DFT results

Ge(100)-(2×1), with one H on each dimer atom, after adsorbing 0.8 HF per nm², reaction HF(g) → HF(surface, split or whole), 1.28 nm² cell
functional: rev-vdW-DF2//r2SCAN+rVV10
remark: r2SCAN+rVV10 missed its lab check on metals; a rebuilt layer, which a real surface needn't reach
mean reaction energy (from zero up to this coverage): -0.30 eV

initially bare rutile SnO2(110), after replacing 2.3 O per nm² by 2 Br each, reaction O(surface) + 2 HBr(g) → 2 Br(surface) + H2O(g), 1.29 nm² cell
functional: r2SCAN+rVV10
remark: not checked against measurements; sensitive to the slab's thickness
mean reaction energy (from zero up to this coverage): -2.49 eV
mean reaction energy (from 1.6 per nm² up to this coverage): -2.34 eV

tetragonal SrTiO3(001) with TiO2 termination, initially bare, after exchange of 0.8 O/nm², each for 2 Cl, reaction O(surface) + Cl2(g) → 2 Cl(surface) + 1/2 O2(g), cell area 1.21 nm²
functional: HSE06//r2SCAN+rVV10
remark: not checked against measurements
mean reaction energy (from zero up to this coverage): -1.28 eV

N-covered Ag(111) at a coverage of 4.6 N atoms/nm², starting from the clean surface, reaction N(g) → N(surface), cell area 0.86 nm²
functional: r2SCAN+rVV10
remark: this method missed its lab check; a rebuilt layer, which a real surface needn't reach
mean reaction energy (from zero up to this coverage): -2.19 eV

originally adsorbate-free NiSi(010) (space group setting Pnma, shortest cell edge b) after an uptake of 3.5 N atoms/nm², reaction 1/2 N2(g) → N(surface), cell area 1.13 nm²
functional: rev-vdW-DF2//r2SCAN+rVV10
remark: not checked against measurements; a rebuilt layer, which a real surface needn't reach; the starting surface has a lower form
mean reaction energy (from zero up to this coverage): -1.03 eV
mean reaction energy (from 0.9 per nm² up to this coverage): -1.05 eV

4H-SiC(0001), with one H on each top Si atom, after replacing 6.1 H per nm² by I, reaction H(surface) + HI(g) → I(surface) + H2(g), 0.98 nm² cell
functional: RPA@PBEsol//r2SCAN+rVV10
remark: r2SCAN+rVV10 missed its lab check on metals; on the hexagonally stacked one of this polytype's two terraces
mean reaction energy (from zero up to this coverage): -0.44 eV

F-covered Rh(111) at a coverage of 8.0 F atoms/nm², starting from the clean surface, reaction 1/2 F2(g) → F(surface), cell area 0.75 nm²
functional: rev-vdW-DF2//r2SCAN+rVV10
remark: r2SCAN+rVV10 missed its lab check; r2SCAN+rVV10's magnetism here may be an artefact
mean reaction energy (from zero up to this coverage): -2.47 eV
mean reaction energy (from 5.4 per nm² up to this coverage): -2.34 eV

initially bare Ir(100), after adsorbing 6.8 Cl per nm², reaction Cl(g) → Cl(surface), 1.18 nm² cell
functional: r2SCAN+rVV10
remark: this method missed its lab check
mean reaction energy (from zero up to this coverage): -3.62 eV

initially bare Ru(0001), after adsorbing 7.9 I per nm², reaction HI(g) → I(surface) + 1/2 H2(g), 0.76 nm² cell
functional: rev-vdW-DF2//r2SCAN+rVV10
remark: r2SCAN+rVV10 missed its lab check
mean reaction energy (from zero up to this coverage): -1.66 eV

Br-covered W(110) at a coverage of 7.1 Br atoms/nm², starting from the clean surface, reaction HBr(g) → Br(surface) + 1/2 H2(g), cell area 0.85 nm²
functional: r2SCAN+rVV10
remark: this method missed its lab check
mean reaction energy (from zero up to this coverage): -2.16 eV

monolayer MoS2, after adsorbing 5.7 H per nm², reaction 1/2 H2(g) → H(surface), 1.40 nm² cell
functional: rev-vdW-DF2//r2SCAN+rVV10
remark: not checked against measurements; a rebuilt layer, which a real surface needn't reach; its electronic state is in doubt
mean reaction energy (from zero up to this coverage): 1.06 eV
mean reaction energy (from 2.9 per nm² up to this coverage): 1.03 eV

initially pristine α-Al2O3(1-102) after substitution of 2 F for each of 4.1 O atoms per nm², reaction O(surface) + F2(g) → 2 F(surface) + 1/2 O2(g), cell area 1.22 nm²
functional: rev-vdW-DF2//r2SCAN+rVV10
remark: not checked against measurements; a rebuilt layer, which a real surface needn't reach
mean reaction energy (from zero up to this coverage): -5.07 eV

pristine CoSi2(111) slab with Si-Co-Si trilayer termination after O adsorption at 0.9 per nm², reaction 1/2 O2(g) → O(surface), cell area 1.10 nm²
functional: rev-vdW-DF2//r2SCAN+rVV10
remark: not checked against measurements
mean reaction energy (from zero up to this coverage): -2.59 eV

initially bare β-Si3N4(10-10) surface at an adsorbed H coverage of 6.0 nm⁻², reaction 1/2 H2(g) → H(surface), cell area 1.32 nm²
functional: rev-vdW-DF2//r2SCAN+rVV10
remark: not checked against measurements; a rebuilt layer, which a real surface needn't reach
mean reaction energy (from zero up to this coverage): -1.53 eV
mean reaction energy (from 4.5 per nm² up to this coverage): -1.38 eV

clean TiN(100) surface after uptake of 5.6 S atoms/nm², reaction S(g) → S(surface), cell area 0.71 nm²
functional: r2SCAN+rVV10
remark: not checked against measurements; a rebuilt layer, which a real surface needn't reach
mean reaction energy (from zero up to this coverage): -3.93 eV

GaN(10-10) with 6.1 × 10¹⁴ NH2 cm⁻² replaced by Cl, starting from one NH2 per top Ga and one H per top N, reaction NH2(surface) + 1/2 Cl2(g) → Cl(surface) + 1/2 N2(g) + H2(g), cell area 0.99 nm²
functional: rev-vdW-DF2//r2SCAN+rVV10
remark: not checked against measurements
mean reaction energy (from zero up to this coverage): -0.87 eV